At the DFT (PBE) level, LiMgAg₂ in P4/mmm shows an electronic DOS in a window of about ±0.4 eV centered on the Fermi energy of 0.344 states/eV per atom and a highest Gamma-point phonon wavenumber of the calculated cell of 314.9 cm⁻¹. At the DFT (PBEsol) level, Co₃Pd(100) in Imm2 (3.9 Å film) shows a mean nearest-neighbour distance of 2.350 Å, an extent of the slab's atomic coordinates along the surface normal of 2.844 Å and a shortest nearest-neighbor distance of 2.225 Å.